[ωB97M-V//ωB97X-D3(BJ)] intermediate minimum on the potential energy surface for the gas-phase ligand exchange AlF3 + BBr3 → AlBrF2 + BBr2F, 2S+1 = 1, both reactant-side and product-side bonds present (remark: not checked against measurements): enthalpy at 298 K relative to the separated reactants = -73.5 kJ/mol
[DFT (r2SCAN)] amorphous indium-zinc oxide (5:1 In:Zn), O atom (bonded to 4 In; 3.26 Å from the defect) at an O vacancy (charge 0; the missing O was bonded to 3 In; nearest metals In at 1.6 Å, In at 1.9 Å, In at 2.1 Å, In at 3.6 Å and In at 3.6 Å) (remark: not checked against measurements; a learned potential made the glass; with the core hole its sign may differ): initial-state O 1s binding-energy shift (relative to its element's mean in the defect-free film) = -0.12 eV, initial-state O 1s binding-energy shift (relative to the same atom without the defect) = 0.10 eV